Calculated properties

Q: What does DFT-r2SCAN give for InGa6Sb7 (R3m)?
A: The crystallographic density D_x is 5.519 g/cm^3, the mean nearest-neighbour distance is 2.666 Å, the a is 4.382 Å, the c lattice constant is 75.22 Å and the average nearest-neighbor distance at the 4-coordinate Sb site is 2.685 Å.